| compound | space group | theory | remark | top optical phonon [cm-1] |
|---|---|---|---|---|
| Co1 Fe3 Mn1 | Imm2, orthorhombic | MEAM (force field) | without LO-TO splitting | 252 |
| Ag2 In1 Zr1 | Fm$\bar{3}$m, cubic | GGA-PBEsol | without LO-TO splitting | 160 |